According to HSE06 hybrid DFT, MgHg3O2S2 (C2) has a V/N of 20.1 A^3/atom.
At the r²SCAN+SOC level, Mg2Ga (10-10) (P-62m) (slab thickness = 6.7 Å) shows an E_vac − E_F of 3.98 eV.
According to r2SCAN meta-GGA, Sn7SiGe8 (Cm) has an electronic DOS in a window of about ±0.4 eV centered on the Fermi energy of 0.108 states/eV per atom.
At the rVV10 level, CuSnSb (P3m1) shows an electronic DOS in a window of about ±0.4 eV centered on the Fermi energy of 0.440 states/eV per atom, a single-crystal elastic constant C11 of 42.08 GPa, a single-crystal elastic constant C12 of 6.49 GPa, a single-crystal elastic constant C13 of 24.48 GPa, a single-crystal elastic constant C33 of 53.06 GPa and a single-crystal elastic constant C44 of 11.60 GPa.